Calculated properties

r2SCAN meta-GGA predicts that orthorhombic O4SiSn (space group Cmmm, #65) (+0.5% uniaxial strain along [100]) has a strain energy of 0.281 meV atom⁻¹ and a uniaxial stress σ (positive in tension) of 2.158 GPa. GGA-PBEsol predicts that ZnWO4 (space group P2/c) (+4.5% shear strain between [100] and [010]) has a strain energy of 2.281 meV atom⁻¹ and a τ of 1.491 GPa. SevenNet-l3i5 (machine-learned potential) gives orthorhombic NiPtSi2 (space group Pmc2_1, #26) (+1.5% biaxial strain in the (100) plane) a strain energy of 3.412 meV atom⁻¹ and a half-trace of the in-plane stress tensor (compression negative) of 2.618 GPa. SevenNet-0 (machine-learned potential) gives HfZr2N3 (space group I4/mmm) (-0.8% uniaxial strain along [001]) a strain energy of 0.939 meV atom⁻¹ and a uniaxial stress σ (positive in tension) of -3.131 GPa. MACE-MPA-0 (machine-learned potential) gives tetragonal Ba3In2O6 (space group I4/mmm, #139) (-1.2% uniaxial strain along [001]) a strain energy of 0.941 meV atom⁻¹ and a uniaxial stress σ (positive in tension) of -1.394 GPa. PET-OMat-S (machine-learned potential) gives Ga3V3N8 (space group Pm) (+3% uniaxial strain along [001], other dimensions held) a strain energy of 6.445 meV atom⁻¹ and a uniaxial stress σ (positive in tension) of 5.412 GPa. WC predicts that B2NAs (space group P-4m2) (-1.5% uniaxial strain along [001], other dimensions held) has a strain energy of 2.909 meV atom⁻¹ and a uniaxial stress σ (positive in tension) of -6.662 GPa. PET-OMat-S (machine-learned potential) predicts that hexagonal Hg3Li (space group P6_3/mmc, #194) (+3.6% biaxial strain in the (0001) plane, other dimensions held) has a strain energy of 7.112 meV atom⁻¹ and a half-trace of the in-plane stress tensor (compression negative) of 1.162 GPa. DFT-LDA predicts that InS (space group P-6m2) (+1.5% biaxial strain in the (0001) plane) has a strain energy of 3.408 meV atom⁻¹ and a half-trace of the in-plane stress tensor (compression negative) of 1.420 GPa. rigid-ion Morse (force field) predicts that orthorhombic BaO6SrZr2 (space group Amm2, #38) (+1.6% biaxial strain in the (100) plane) (remark: doubtful) has a strain energy of 9.521 meV atom⁻¹ and a half-trace of the in-plane stress tensor (compression negative) of 6.244 GPa. SevenNet-0 (machine-learned potential) gives cubic CdIn4MgO8 (space group F-43m, #216) (-2% uniaxial strain along [110]) a strain energy of 2.156 meV atom⁻¹ and a uniaxial stress σ (positive in tension) of -2.484 GPa. Stillinger-Weber (force field) gives Cd2SSe (space group P3m1) (+0.8% biaxial strain in the (10-10) plane) a strain energy of 1.243 meV atom⁻¹ and a half-trace of the in-plane stress tensor (compression negative) of 0.926 GPa. MACE-MPA-0 (machine-learned potential) gives cubic BaHfO6SrTi (space group F-43m, #216) (-1.5% biaxial strain in the (001) plane) a strain energy of 6.702 meV atom⁻¹ and a half-trace of the in-plane stress tensor (compression negative) of -5.450 GPa. PET-OMAD-S (machine-learned potential) predicts that orthorhombic Ge2HfTi (space group Amm2, #38) (+2% biaxial strain in the (001) plane) has a strain energy of 9.785 meV atom⁻¹ and a half-trace of the in-plane stress tensor (compression negative) of 4.477 GPa. PET-OMat-S (machine-learned potential) predicts that orthorhombic thallium chloride (TlCl) (space group Cmcm, #63) (+1% biaxial strain in the (100) plane, other dimensions held) has a strain energy of 0.512 meV atom⁻¹ and a half-trace of the in-plane stress tensor (compression negative) of 0.229 GPa. GFN1-xTB (tight binding) gives trigonal GaIn3P4 (space group P3m1, #156) (+2% uniaxial strain along [1-100], other dimensions held) a strain energy of 3.269 meV atom⁻¹ and a uniaxial stress σ (positive in tension) of 2.041 GPa. SevenNet-0 (machine-learned potential) gives NbMoCN (space group C2) (-2% biaxial strain in the (001) plane) a strain energy of 12.01 meV atom⁻¹ and a half-trace of the in-plane stress tensor (compression negative) of -8.962 GPa. MACE-MPA-0 (machine-learned potential) predicts that Al2CS (space group P3m1) (-1.6% biaxial strain in the (11-20) plane) has a strain energy of 5.202 meV atom⁻¹ and a half-trace of the in-plane stress tensor (compression negative) of -3.350 GPa. SevenNet-0 (machine-learned potential) predicts that orthorhombic Cd2MgO6Zn3 (space group C222, #21) (+1.5% shear strain between [100] and [010]) has a strain energy of 0.509 meV atom⁻¹ and a τ of 0.787 GPa. SevenNet-0 (machine-learned potential) gives orthorhombic lithium orthotitanate (Li4TiO4) (space group Cmcm, #63) (+2.25% shear strain between [001] and [010]) a strain energy of 0.651 meV atom⁻¹ and a τ of 0.898 GPa. GGA-PBE gives monoclinic GeIn2O7Si (space group Cm, #8) (+2.4% biaxial strain in the (010) plane) a strain energy of 8.279 meV atom⁻¹ and a half-trace of the in-plane stress tensor (compression negative) of 4.519 GPa. GGA-PBE predicts that wurtzite ZnS (space group P63mc) (+2% biaxial strain in the (10-10) plane, other dimensions held) has a strain energy of 7.202 meV atom⁻¹ and a half-trace of the in-plane stress tensor (compression negative) of 2.988 GPa. EAM (force field) gives MgCu2-type W2Zr (-1.2% biaxial strain in the (001) plane) a strain energy of 6.259 meV atom⁻¹ and a half-trace of the in-plane stress tensor (compression negative) of -4.585 GPa. rigid-ion Morse (force field) predicts that alpha-quartz germanium dioxide (space group P3_221, #154) (+2.4% biaxial strain in the (0001) plane, other dimensions held) (remark: doubtful) has a strain energy of 3.624 meV atom⁻¹ and a half-trace of the in-plane stress tensor (compression negative) of 2.471 GPa. PBE+D3(BJ) gives orthorhombic Cl3I3La2 (space group Amm2, #38) (-1.5% uniaxial strain along [100]) a strain energy of 1.079 meV atom⁻¹ and a uniaxial stress σ (positive in tension) of -0.757 GPa. PET-OMAD-S+D3(BJ) (machine-learned potential) gives WMoS4 (space group P-6m2) (+1% uniaxial strain along [11-20]) a strain energy of 1.198 meV atom⁻¹ and a uniaxial stress σ (positive in tension) of 2.291 GPa. MACE-MPA-0 (machine-learned potential) gives orthorhombic GeO8Si2Sn (space group Cmmm, #65) (-0.8% biaxial strain in the (001) plane) a strain energy of 1.544 meV atom⁻¹ and a half-trace of the in-plane stress tensor (compression negative) of -3.299 GPa. GFN1-xTB (tight binding) gives Al2InGa3As6 (space group P31m) (+1.6% biaxial strain in the (0001) plane, other dimensions held) a strain energy of 4.962 meV atom⁻¹ and a half-trace of the in-plane stress tensor (compression negative) of 2.014 GPa. GGA-PBEsol predicts that trigonal Al2BInP4 (space group P3m1, #156) (+1.5% uniaxial strain along [0001], other dimensions held) has a strain energy of 2.826 meV atom⁻¹ and a uniaxial stress σ (positive in tension) of 3.152 GPa. GGA-PBE gives tetragonal hafnium oxide (HfO2) (space group P4_2/nmc, #137) (+1.6% biaxial strain in the (001) plane) a strain energy of 9.703 meV atom⁻¹ and a half-trace of the in-plane stress tensor (compression negative) of 8.643 GPa. MACE-MPA-0 (machine-learned potential) predicts that tetragonal CaO6SrTi2 (space group I-42m, #121) (+0.8% biaxial strain in the (001) plane) has a strain energy of 1.386 meV atom⁻¹ and a half-trace of the in-plane stress tensor (compression negative) of 2.303 GPa. SevenNet-0 (machine-learned potential) gives cubic perovskite BaRuO3 (space group Pm-3m) (+1% uniaxial strain along [111]) a strain energy of 0.749 meV atom⁻¹ and a uniaxial stress σ (positive in tension) of 1.734 GPa.